Rh₃W in P6₃/mmc, #194, (101̄0) facet, 14.1 Å film; r²SCAN+SOC; work function 4.85 eV
BGaP₂ in P3m1, #156, (112̄0) facet, 5.2 Å film; DFT (LDA); work function 5.43 eV
BaRh₂Zn in R3m, #160, (112̄0) facet, 6.6 Å film; DFT (PBEsol); work function 3.25 eV
NiAs-type aluminium phosphide, (101̄0) facet, 18.6 Å film; r²SCAN+rVV10; work function 5.99 eV
IrRu₂Sc₃, (101̄0) thin film, about 8 Å thick ({211} on the underlying cubic axes), with Rh for the outermost Ir; DFT (r2SCAN); work function 3.62 eV
C₃GeSi₃Sn in Amm2, #38, (010) facet, 6.9 Å film; hybrid DFT (HSE06); work function 4.82 eV
Ag₃Ti₄ in I4/mmm, #139, (110) facet, 10.2 Å film; BEEF-vdW; work function 4.02 eV
FeV₂ in P3̄m1, #164, (101̄0) facet, 14.0 Å film; HISS; work function 4.04 eV
Ca2Pd2Bi in P4/mbm, (100) surface, 3.9 Å film; DFT (r2SCAN); work function 2.87 eV
Co₃Fe₂Ge in P3̄m1, #164, (101̄0) facet, 3.4 Å film; hybrid DFT (HSE06) (remark: doubtful: the cells may be in different spin or electronic states, so their differences needn't come from the stated change); work function 4.02 eV
Ca₃GaIn, (001) thin film, about 8 Å thick ({110} on the underlying tetragonal axes), with Y for the outermost Ca; MS-B86bl; work function 3.32 eV
Au₂SrYZn₂ in P3̄m1, #164, (112̄0) facet, 6.8 Å film; HSEsol; work function 3.36 eV
C₅Ti₆, (110) thin film, about 9 Å thick, with Nb for the outermost Ti; hybrid DFT (HSE06) (remark: doubtful); work function 2.92 eV
Ca₂Sr₅ in C2/c, #15, (001) facet, 10.6 Å film; SOGGA; work function 2.54 eV
Ca₂In₂NSr₂ in I4₁/amd, #141, (110) facet, 7.3 Å film; DFT (r2SCAN); work function 2.44 eV
C₅Ti₃V₂, (010) thin film, about 8 Å thick, with Ta for the outermost Ti; DFT (PBEsol); work function 3.81 eV